3C-SiC, H_C center, neutral charge state, spin S = 1/2, off-site relaxation of hydrogen, concentration 1x10^20 cm^-3 / PBEsol (partly with r2SCAN force constants) + T-matrix and Boltzmann transport (remark: the same calculation in r2SCAN missed its lab check; leaves out scattering by the defect's spin or reorientation; may not be converged in the phonon mesh; from a small supercell, whose images affect the defect strongly) / lattice thermal conductivity κ_L at 200 K: 243 W/m·K / lattice thermal conductivity κ_L at 400 K: 138 W/m·K / lattice thermal conductivity κ_L at 600 K: 101 W/m·K